Compound, Symmetry, System, measured, Theory, Remark, Result
cubic gallium phosphide, -, "nickel dopant on a gallium site, in its lowest form at each charge", "GaP (F-43m): defect level above the valence band 500 meV (for Ni, acceptor, Ni3+ (d7))", r2SCAN, the spin is unsure; not checked against measurements, "acceptor ionization energy (0/−1) 0.49 eV; dε(0/-1)/dP, referenced to the VBM 2 meV/GPa; pressure derivative of the (0/-1) level depth below the conduction-band minimum -21 meV/GPa"
Fe substituting for Mo adjacent to V_Se in free-standing monolayer 2H-MoSe₂, -, -, -, dielectric-dependent range-separated hybrid r²SCAN, such values missed their lab check, (+1/0) thermodynamic transition level above the valence band edge 0.64 eV; donor ionization energy (+1/0) 1.80 eV; (+1/0) transition level referenced to vacuum -5.35 eV; acceptor ionization energy (0/−1) 1.54 eV; (0/−1) thermodynamic transition level below the conduction band edge 0.89 eV; (0/-1) transition level referenced to vacuum -4.44 eV
4H-SiC, P63mc, "Be on Si's site next to Sc on Si's site, in its lowest form at each charge", -, DD-r²SCAN, not checked against measurements, "acceptor ionization energy (0/−1) 0.55 eV; dε(0/-1)/dP, referenced to the VBM -18 meV/GPa; pressure derivative of the (0/-1) level depth below the conduction-band minimum 21 meV/GPa"
extra iridium atom in a borosilicate glass with four B to 15 Si atoms, -, mean over cells' lowest sites, -, r²SCAN+rVV10 on r²SCAN geometries, not checked against measurements; the glass is a bond-switching model, (+2/+1) thermodynamic transition level above the valence band edge 1.11 eV; (+1/0) thermodynamic transition level above the valence band edge 2.16 eV; acceptor ionization energy (0/−1) 4.19 eV
extra Ti atom on the surface of free-standing puckered monolayer SnSe, -, -, -, HSE06, the same atoms are lower as another defect; such values missed their lab check, (+1/0) thermodynamic transition level above the valence band edge 0.85 eV; donor ionization energy (+1/0) 0.75 eV; (+1/0) transition level referenced to vacuum -3.93 eV; acceptor ionization energy (0/−1) 1.26 eV; (0/−1) thermodynamic transition level below the conduction band edge 0.34 eV; (0/-1) transition level referenced to vacuum -3.52 eV
c-boron nitride, -, "titanium dopant on a boron site, net spin 1 μB at charge 0 and 2 μB at charge -1", -, HSE06, -, acceptor ionization energy (0/−1) 5.42 eV; (0/−1) thermodynamic transition level below the conduction band edge 0.37 eV
AlGa₃P₄, "P4̄3m, No. 215", "nickel dopant on an aluminum site, an ordered alloy", -, r²SCAN with HSE06 band edges, less sure for a partly filled d or f shell; this method missed its lab check, acceptor ionization energy (0/−1) 0.90 eV; (0/−1) thermodynamic transition level below the conduction band edge 1.38 eV; (−1/−2) thermodynamic transition level above the valence band edge 1.62 eV; (−1/−2) thermodynamic transition level below the conduction band edge 0.67 eV
ZrSiO4, I41/amd, "La on Zr's site next to interstitial H, in its lowest form at each charge", -, DD-r²SCAN, the pair may not be bound; not checked against measurements, "(0/−2) thermodynamic transition level above the valence band edge 5.73 eV; dε(0/-2)/dP, referenced to the VBM 4 meV/GPa; pressure derivative of the (0/-2) level depth below the conduction-band minimum 23 meV/GPa"
Ge₄SeS₃, "P1̄, No. 2", "rhenium dopant on a germanium site, an ordered alloy, on the 2i site with 2 S + 1 Se neighbours at a mean 2.48 Å", -, HSE06, "spin-orbit coupling matters here, and is left out; less sure for a partly filled d or f shell", (+1/0) thermodynamic transition level above the valence band edge 0.34 eV; donor ionization energy (+1/0) 1.30 eV; acceptor ionization energy (0/−1) 0.71 eV; (0/−1) thermodynamic transition level below the conduction band edge 0.92 eV
wurtzite beryllium oxide, "P6₃mc, No. 186", scandium dopant on a beryllium site, -, HSE06, less sure for a partly filled d or f shell; the host's gap may be too narrow; this method missed its lab check, (+1/0) thermodynamic transition level above the valence band edge 6.80 eV; donor ionization energy (+1/0) 2.77 eV
P_Cl defect in a free-standing BiOCl monolayer, -, -, -, dielectric-dependent range-separated hybrid r²SCAN, one charge is never the lowest in HSE06 (negative U); such values missed their lab check, (−1/−2) thermodynamic transition level above the valence band edge 3.09 eV; (−1/−2) thermodynamic transition level below the conduction band edge 1.84 eV; (-1/-2) transition level referenced to vacuum -5.72 eV
HfZrO₄ (HZO), "Pc, No. 7", "nitrogen in an interstitial position, net spin 1 μB at charge +2 and 0 μB at charge +1, in a metastable form at charge +1", -, r2SCAN, this method missed its lab check, (+2/+1) thermodynamic transition level above the valence band edge 0.79 eV; (+2/+1) thermodynamic transition level below the conduction band edge 3.68 eV
ceria (CeO₂), "Fm3̄m, No. 225", titanium in an interstitial position, -, DD-RSH-CAM, a lower state may be missing; less sure for a partly filled d or f shell; r2SCAN misplaces the host's 4f levels; this method missed its lab check, (+2/+1) thermodynamic transition level above the valence band edge 3.35 eV; (+2/+1) thermodynamic transition level below the conduction band edge 1.79 eV; (+1/0) thermodynamic transition level above the valence band edge 4.08 eV; donor ionization energy (+1/0) 1.06 eV
single Au atom inserted into an amorphous SiCN:H network with 39 at.% H, -, mean over cells' lowest sites, -, PBEsol on r²SCAN geometries, not checked against measurements; the glass is a bond-switching model, (+1/−1) thermodynamic transition level above the valence band edge 1.34 eV
Al₇BN₈, "Cm, No. 8", "palladium dopant on an aluminum site, an ordered alloy, on the 4b site with 4 N neighbours at a mean 1.90 Å", -, G0W0@r²SCAN + r²SCAN relaxation energies, less sure for a partly filled d or f shell; an unsure finite-size correction; the host's gap may be too narrow; not converged with the cell's size; not checked against measurements, (−2/−3) thermodynamic transition level above the valence band edge 3.95 eV
α-alumina, "R3̄c, No. 167", "molybdenum in an interstitial position, net spin 2 μB at charge +2 and 1 μB at charge +1", -, DD-r²SCAN, -, (+2/+1) thermodynamic transition level above the valence band edge 6.33 eV; (+2/+1) thermodynamic transition level below the conduction band edge 3.82 eV
InGaZnO₄ (IGZO), "P2/m, No. 10", "pair made of zinc on the gallium site and a tungsten dopant on an indium site, with its cations ordered, on the In site with 6 O neighbours at a mean 2.19 Å, net spin 0 μB at charge +2 and 1 μB at charge +1", -, DD-r²SCAN, -, (+2/+1) thermodynamic transition level above the valence band edge 2.81 eV; (+2/+1) thermodynamic transition level below the conduction band edge 1.27 eV
Zn₃MgSe₄, "P4̄3m, No. 215", "boron in an interstitial position, an ordered alloy", -, r²SCAN with HSE06 band edges, a lower state may be missing; the host's gap may be too narrow, (+1/0) thermodynamic transition level above the valence band edge 2.03 eV; donor ionization energy (+1/0) 0.61 eV; acceptor ionization energy (0/−1) 2.32 eV; (0/−1) thermodynamic transition level below the conduction band edge 0.32 eV
substitutional NH₂ on the Te site in a freestanding 2H-MoTe₂ monolayer, -, -, -, r²SCAN+rVV10, such values missed their lab check, (+1/0) thermodynamic transition level above the valence band edge 0.66 eV; donor ionization energy (+1/0) 0.52 eV; (+1/0) transition level referenced to vacuum -4.42 eV
Sc substituting for Se in free-standing monolayer 2H-WSe₂, -, -, -, dielectric-dependent range-separated hybrid r²SCAN, such values missed their lab check, (+1/0) thermodynamic transition level above the valence band edge 0.66 eV; donor ionization energy (+1/0) 1.92 eV; (+1/0) transition level referenced to vacuum -5.11 eV; acceptor ionization energy (0/−1) 1.75 eV; (0/−1) thermodynamic transition level below the conduction band edge 0.83 eV; (0/-1) transition level referenced to vacuum -4.02 eV
GaAlSb2, P-4m2, "Be on Ga's site, an ordered alloy", -, HSE06 + a hydrogenic model with r²SCAN's band mass, "spin-orbit coupling matters here, and is left out; not checked against measurements", acceptor ionization energy (0/−1) 0.02 eV; (0/−1) thermodynamic transition level below the conduction band edge 1.07 eV
zincblende cadmium telluride, -, platinum in an interstitial position, -, HSE06, "a lower state may be missing; spin-orbit coupling matters here, and is left out; less sure for a partly filled d or f shell; this method missed its lab check", (+1/0) thermodynamic transition level above the valence band edge 0.39 eV; donor ionization energy (+1/0) 1.19 eV
alpha-quartz silica, "P3₂21, No. 154", "pair made of a missing oxygen atom and a carbon dopant on a silicon site, net spin 0 μB at charge 0 and 1 μB at charge -1, in a metastable form at charge 0", -, DD-r²SCAN, it has rearranged away from the named sites, acceptor ionization energy (0/−1) 6.78 eV; (0/−1) thermodynamic transition level below the conduction band edge 3.80 eV
rhombohedral Sb2Te3, R-3m, interstitial Li, -, DD-RSH-CAM + a hydrogenic model with r²SCAN's band mass, "an unsure finite-size correction; a lower state may be missing; spin-orbit coupling matters here, and is left out; this method missed its lab check", (+1/0) thermodynamic transition level above the valence band edge 0.28 eV; donor ionization energy (+1/0) 0.00 eV
rutile tin dioxide, "P4₂/mnm, No. 136", "calcium dopant on a tin site, in its lowest form at each charge", -, DD-r²SCAN, not checked against measurements, "(−1/−2) thermodynamic transition level above the valence band edge 1.81 eV; dε(-1/-2)/dP, referenced to the VBM -1 meV/GPa; pressure derivative of the (-1/-2) level depth below the conduction-band minimum 55 meV/GPa"
wurtzite InN, P63mc, Se on N's site, -, HSE06 + a hydrogenic model with r²SCAN's band mass, an unsure finite-size correction; this method missed its lab check, (+1/0) thermodynamic transition level above the valence band edge 0.68 eV; donor ionization energy (+1/0) 0.00 eV